Computed values

Q: What does r2SCAN give for BiAuK4 (C2/c)?
A: The field gradient Vzz (Au) is -23.4 ×10²¹ V/m², the field gradient's asymmetry (Au) is 0.11, the quadrupole coupling size (Au) is 310 MHz and the highest NQR line (Au) is 155 MHz.